DFT results

Calculations on a vacancy on the Ga sublattice complexed with a vacancy on the P sublattice in zinc-blende GaP in F-43m, no. 216 (-1 charge state, S = 1/2, symmetry close to Cs) with PBEsol on HSE06 geometries (remark: this charge is never the stable one) yield an integrated spin density summed over all Ga sites of 0.71 electrons and an integrated spin density summed over all P sites of 0.29 electrons. Calculations on substitutional Pt on the Ga site in ZnGaInO4 in P2/m, no. 10 (Ga/Zn row ordering, +2 charge state, spin-1/2, near-C1 symmetry) with r²SCAN on HSE06 geometries yield an integrated spin density summed over all Ga sites of 0.02 electrons, an integrated spin density summed over all In sites of 0.00 electrons, an integrated spin density summed over all O sites of 0.54 electrons, an integrated spin density summed over all Pt sites of 0.41 electrons and an integrated spin density summed over all Zn sites of 0.03 electrons. Calculations on W on Ga's site in β-Ga2O3 in C2/m (charge +2, spin 1/2, on the Ga site with 6 O at a mean 2.00 Å, about Cs symmetry) with PBEsol on HSE06 geometries yield an integrated spin density summed over all Ga sites of 0.07 electrons, an integrated spin density summed over all O sites of 0.23 electrons and an integrated spin density summed over all W sites of 0.70 electrons. Calculations on substitutional Ga on the Si site complexed with the H interstitial in alpha-quartz SiO2 (-1 charge state, S = 1/2, symmetry close to C1) with HSE06 (remark: this charge is never the stable one) yield an integrated spin density summed over all Ga sites of 0.56 electrons, an integrated spin density summed over all H sites of 0.00 electrons, an integrated spin density summed over all O sites of 0.42 electrons and an integrated spin density summed over all Si sites of 0.02 electrons. Calculations on the Ni interstitial in wurtzite GaN (+1 charge state, S = 1/2, symmetry close to Cs) with DD-PBE0 on HSE06 geometries yield an integrated spin density summed over all Ga sites of 0.01 electrons, an integrated spin density summed over all N sites of 0.16 electrons and an integrated spin density summed over all Ni sites of 0.84 electrons. With DD-PBE0 on HSE06 geometries, we obtain for Ga on In's site next to a vacancy of In in bixbyite In2O3 in Ia-3 (charge 0, spin 1/2, on the In site with 6 O at a mean 2.19 Å and the In site with 6 O at a mean 2.19 Å, about C1 symmetry) an integrated spin density summed over all Ga sites of 0.00 electrons, an integrated spin density summed over all In sites of 0.00 electrons and an integrated spin density summed over all O sites of 1.00 electrons. Calculations on substitutional Ga complexed with the vacancy in diamond cubic Si in Fd-3m, no. 227 (0 charge state, S = 1/2, symmetry close to Cs) with DD-PBE0 on HSE06 geometries yield an integrated spin density summed over all Ga sites of 0.00 electrons and an integrated spin density summed over all Si sites of 1.00 electrons.